Calculations on MgSbAs in Cmc21 with DFT-HSE06 (remark: doubtful: it includes the strain energy of another functional's geometry) yield an E_mix (ref. MgSb2 and MgAs2, both Cmce) of 16.73 meV atom⁻¹.